## (0001)-oriented β-Si3N4 capped with F and NH at respective areal densities of 6.0 and 6.0 per nm², etch step (*N)2(*NH)SiF + HF(g) → (*N)(*NH)SiF2 + *NH (HF breaking the Si-N back bond (to *N)), 1.50 nm² cell
HSE06-D3(BJ)//r2SCAN+rVV10 with a ωB97M-V cluster correction results
remark: not checked against measurements
binding energy of the reactant to the surface (negative if bound): -0.16 eV

## zinc-blende gallium phosphide, V_Ga–N_P, charge -1, spin 1, about C3v symmetry, nucleus: P with 4 Ga at 2.36 to 2.37 Å, 3.92 Å from the atom with the most spin, mean of 3 alike
r2SCAN on HSE06 geometries results
N↑ − N↓ in the atom's Voronoi cell: 0.033 electrons